{"formula": "zinc-blende GaP", "sg": "F-43m", "case": "Ni on Ga's site, net spin 3 μB at charge 0 and 2 μB at charge -1", "xc": "r²SCAN", "remark": "such energies were too low in their lab check", "Eem^vert (e⁻ capture, initial q = 0) [eV]": 1.25, "Franck-Condon photoionization energy for electron release from charge -1 [eV]": 1.54, "vertical emission energy for radiative capture of a hole by the defect in charge state -1 [eV]": 0.30, "vertical photoionization energy for hole emission from charge state 0 [eV]": 0.60}
{"formula": "Ir(111), with a quarter layer of O in fcc hollows (2×2)", "case": "recoil ejection of O from the surface, kick along the outward normal to the O atom, which has 3 O-Ir bonds to the surface and is outermost, 1.02 nm² cell at 0 K, one trajectory after a recoil of 4.96 eV", "xc": "r2SCAN molecular dynamics", "out-of-plane kinetic energy of the oxygen atom at 7.31 fs [eV]": 3.53, "out-of-plane kinetic energy of the oxygen atom at 17.17 fs [eV]": 1.47, "out-of-plane kinetic energy of the oxygen atom at 32.47 fs [eV]": 0.69, "out-of-plane kinetic energy of the oxygen atom at 50.47 fs [eV]": 0.43}